First-principles data

A surface Al atom (bonded to 3 O, and to C of the adsorbate; 0.3 Å above the adsorbate-free surface's top heavy atom) beside the adsorbed product of the step CCTBA → CO* + C11H10Co2O5* (CCTBA dissociates at its Co-C bond) on clean (0001) face of Al₂O₃ in the alpha phase (adsorbate coverage of 0.73 per nm²) was studied in HSE06 ΔSCF on r2SCAN+rVV10 geometries (remark: its lab check passed, but had no case like this; its calibration, in a metal, may not carry over; the product may have lower forms), where its Al 2p3/2 binding energy (referenced to the vacuum level of the adsorbate-free surface, calibrated to one measured line) equals 78.65 eV.
Within r2SCAN ΔSCF on r2SCAN+rVV10 geometries, an Al atom (in C2H6Al; bonded to 2 C, and to 2 O and 2 Mg of the surface) of the adsorbed product of the step AlMe3 → AlMe2* + Me* on clean (100) surface of MgO (adsorbate coverage of 0.71 per nm²) (remark: its lab check passed, but had no case like this; its calibration, in a metal, may not carry over; the product may have lower forms) is found to have an Al 2p3/2 binding energy (referenced to the vacuum level of the adsorbate-free surface, calibrated to one measured line) of 77.40 eV.
An Al atom (in C2H6Al; bonded to 2 C, and to 3 Cu of the surface) of the adsorbed product of the step AlHMe2 → AlMe2* + H* on bare Cu(111) surface (adsorbate coverage of 1.14 per nm²) was studied in r2SCAN ΔSCF on r2SCAN+rVV10 geometries (remark: its lab check passed, but had no case like this; its calibration, in a metal, may not carry over; the product may have lower forms), where its Al 2p3/2 core-level binding energy relative to E_F (calibrated against one experimental peak) equals 72.46 eV.
Within r2SCAN ΔSCF on r2SCAN+rVV10 geometries, an Al atom (bonded to 3 Cl, and to F of the surface) of intact adsorbed AlCl3 on Si(100)-(2×1) with two F atoms per dimer, one at each end (adsorbate coverage of 0.85 per nm²) (remark: its lab check passed, but had no case like this; its calibration, in a metal, may not carry over; at best metastable, as a reacted form is lower) is found to have an Al 2p3/2 binding energy (referenced to the vacuum level of the adsorbate-free surface, calibrated to one measured line) of 81.40 eV.
An Al atom (bonded to 3 C, and to N of the surface) of intact adsorbed AlEt3 on AlN(0001), with NH2 on three in four of the top Al atoms and NH3 on the rest (coverage 1.00 per nm²) was studied in r2SCAN ΔSCF on r2SCAN+rVV10 geometries (remark: its lab check passed, but had no case like this; the slab has an unscreened polarization field; the slab's own field lowers the top's lines by roughly 0.55 eV against the substrate's; its calibration, in a metal, may not carry over), where its Al 2p3/2 binding energy (referenced to the vacuum level of the adsorbate-free surface, calibrated to one measured line) equals 76.12 eV.
An Al atom (in C4H10Al; bonded to 2 C, and to 2 F of the surface) of reacted AlEt3 (split into C4H10AlF (with F from the slab, on F) and C2H5 (on Si)) on β-Si3N4(0001) with 6.0 F and 6.0 NH per nm² (coverage 0.67 per nm²) was studied in HSE06 ΔSCF on r2SCAN+rVV10 geometries (remark: its lab check passed, but had no case like this; its calibration, in a metal, may not carry over; other products may be lower), where its Al 2p3/2 binding energy (referenced to the vacuum level of the adsorbate-free surface, calibrated to one measured line) equals 78.87 eV.
A surface Al atom (bonded to 3 Al, and to O, C and W of the adsorbate; 0.9 Å above the adsorbate-free surface's top heavy atom) beside reacted W(CO)6 (split into C6O5W (on Al) and O (on Al)) on bare Al(111) surface (adsorbate coverage of 0.91 per nm²) was studied in PBEsol ΔSCF on r2SCAN+rVV10 geometries (remark: its lab check passed, but had no case like this; other products may be lower), where its Al 2p3/2 core-level binding energy relative to E_F (calibrated against one experimental peak) equals 72.97 eV and its Al 2p3/2 BE shift from the substrate signal equals 0.33 eV.
An Al atom (bonded to 3 N, and to 3 Rh of the surface) of intact adsorbed Al(NMe2)3 on bare Rh(111) surface (adsorbate coverage of 1.01 per nm²) was studied in PBEsol ΔSCF on r2SCAN+rVV10 geometries (remark: its lab check passed, but had no case like this; its calibration, in a metal, may not carry over), where its Al 2p3/2 core-level binding energy relative to E_F (calibrated against one experimental peak) equals 73.24 eV.